First-principles data

At the MACE-MPA-0 (machine-learned potential) level, Ti2V6SiGe3 [C2] shows a lowest optical-branch frequency at the BZ center (negative for an imaginary mode) of 96.03 cm⁻¹.